DFT results

At the r²SCAN+rVV10 level, C10H8BrSb3O2 (space group P21/m) shows a directionally averaged hole effective mass (harmonic mean) of 0.638 m_0.

At the PET-OMat-S (machine-learned potential) level, CaYLi2Ga2 (space group P-3m1) shows a Hill-averaged shear modulus G_H of 19.67 GPa, a Hill-averaged Young's modulus of 49.22 GPa, an elastic tensor component C11 of 74.87 GPa, an elastic tensor component C12 of 22.58 GPa, an elastic tensor component C13 of 15.24 GPa and an elastic tensor component C33 of 49.17 GPa.